Calculated properties

hexagonal Ti₆MnTe₂ in P6̄2m by DFT (r2SCAN) → density of states at the Fermi energy including spin-orbit interaction 0.67 per eV per atom
BaIrAgGa2 in P4/mmm by DFT (r2SCAN) → density of states at the Fermi energy including spin-orbit interaction 0.26 per eV per atom
tetragonal Ti₅CrSb₂ in I4/mcm by DFT (r2SCAN) → density of states at the Fermi energy including spin-orbit interaction 0.73 per eV per atom
tetragonal HfMnSi in I4/mmm by DFT (r2SCAN) → density of states at the Fermi energy including spin-orbit interaction 0.59 per eV per atom, atomization energy per atom with SOC 5.30 eV/atom